Calculated properties

L12 titanium trialuminide (Pm-3m) | DFT (PBEsol) | net magnetic moment μ: 0.00 μ_B/atom
Na6SbAsO6 (Fmm2) | r2SCAN meta-GGA | net magnetic moment μ: 0.00 μ_B/atom
Ho2Si2O7 (P21/c), F substituting for O | the study of a defect (r2SCAN, against HSE06's band edges) | E_f(defect) at EF = (EV + EC)/2 for the most favorable chemical potentials: 1.46 eV
MnSc4AlNb6O24 (P-1), element: O | r2SCAN meta-GGA | E_f(V_O) at the surface: 4.17 eV
Pd7SbAs2 (I4/mmm) | r2SCAN meta-GGA | net magnetic moment μ: 0.00 μ_B/atom
Ni7CuSi4 (P-62m) | r2SCAN meta-GGA | formation energy from the elements: -0.47 eV per atom
La4Ni3Ir (Pm) | r2SCAN meta-GGA | particle elongation (Gibbs–Wulff construction): 1.15 | degree of flatness of the equilibrium particle shape: 1.03 | percentage area of the main crystallographic form in the equilibrium habit: 14 % | average surface energy γ_avg of the Wulff particle: 0.91 J/m^2 | formation energy of a 5 nm nanoparticle: -0.230 eV per atom | equilibrium crystal shape (ECS) sphericity Ψ: 0.94
La12Mo11O36 (P-1) | r2SCAN+U | volume per atom: 13.6 Å³ per atom
BaHf2S4 (P21/m) | r2SCAN meta-GGA | compression modulus: 63 GPa
Na2FeAlO4 (I-4), neutral O vacancy | r2SCAN+U | vacancy-induced change in total magnetic moment: -2 Bohr magnetons
Zr5Te6 (P-3m1) | r2SCAN+rVV10 | compression modulus: 78 GPa
h-BN (P63/mmc) | r2SCAN+D4 | volumetric mass density: 2.31 g/cm3 | decomposition energy ΔEd (compound minus competing phases): -1227 meV atom⁻¹; vs experiment: density 2.2 g/cm³ (hexagonal)
RbMgAlP2 (P2/c) | r2SCAN meta-GGA | compression modulus: 44 GPa
Mg2Zr3N5 (I4/mmm) | DFT (PBEsol) | G-modulus: 161 GPa | Young's modulus (Y): 389 GPa
Na2ZnSnO4 (Pc) | r2SCAN meta-GGA | volume per atom: 14.5 Å³ per atom
WS2 (tungsten(IV) sulfide) (P-62c) | vdW-DF3-opt2 | sliding energy barrier: 0.20 meV Å⁻²